DFT results

| crystal | space group | case | functional | remark | log10 of the vacancies per host atom needed to trap half of the O (100 °C) | log10 of the vacancies per host atom needed to trap half of the O (400 °C) | log10 of the vacancies per host atom needed to trap half of the O (800 °C) |
|---|---|---|---|---|---|---|---|
| Ti2N | P4_2/mnm, #136 | oxygen trapped by the nitrogen vacancy | r2SCAN meta-GGA | not checked against measurements | -22.8 | -12.6 | -7.9 |
| TaN | P-62m, #189 | oxygen trapped by the nitrogen vacancy | r2SCAN+rVV10 on rescaled r2SCAN geometries | not checked against measurements | -27.9 | -15.7 | -10.1 |
| TiAl3 | I4/mmm | O trapped at a vacancy of Al, the lowest of the inequivalent Al sites | r2SCAN meta-GGA | not checked against measurements | -19.0 | -10.8 | -7.0 |
| Ru2Al3 | I4/mmm, #139 | oxygen trapped by the ruthenium vacancy | PBEsol on rescaled r2SCAN geometries | not checked against measurements | -34.5 | -19.1 | -12.1 |
| W | Im-3m | O trapped at a vacancy | r2SCAN meta-GGA | not checked against measurements | -45.5 | -25.5 | -16.2 |